Simulation summary

According to r²SCAN, a N_3≡Si configuration, Si substituting for the dangling-bond Ga, near the interface of Si₃N₄ on the polar Al₀.₂₅Ga₀.₇₅N faces (0.6 Å from interface 1 on the Al₀.₂₅Ga₀.₇₅N side, metal-face Al₀.₂₅Ga₀.₇₅N(0001) in contact with Si₃N₄) (remark: one site in one model; shallow levels aren't counted; the defect moves or rebonds away from this site) has a stable charge state q at EF = EV (Al₀.₂₅Ga₀.₇₅N) of 2 e and a stable charge q at the Al₀.₂₅Ga₀.₇₅N conduction-band edge Fermi level position of 0.00 e. At the r²SCAN level, a Ga dangling bond (backed by three N) with Si in place of the Ga near the interface of SiO2 on the polar faces of Al0.25Ga0.75N (0.5 Å into the Al0.25Ga0.75N from interface 1, the metal face, (0001), of Al0.25Ga0.75N against SiO2) (remark: one site in one model; shallow levels aren't counted; a nearby site is lower; a lower state of another sort isn't counted) shows a stable charge state q at EF = EV (Al₀.₂₅Ga₀.₇₅N) of 2 e and a stable charge q at the Al₀.₂₅Ga₀.₇₅N conduction-band edge Fermi level position of 0.00 e. At the HSE06 level, an Al vacancy near the interface of Al2O3 on Al0.25Ga0.75N(0001) (0.8 Å into the Al0.25Ga0.75N from interface 1, the Ga face, (0001), of Al0.25Ga0.75N against Al2O3, at a site bonded to 3 N + 1 O) (remark: one site in one model; shallow levels aren't counted; the defect moves or rebonds away from this site; includes a wider rearrangement of the stack) shows a stable charge state q at EF = EV (Al₀.₂₅Ga₀.₇₅N) of 4 e and a stable charge q at the Al₀.₂₅Ga₀.₇₅N conduction-band edge Fermi level position of -3 e.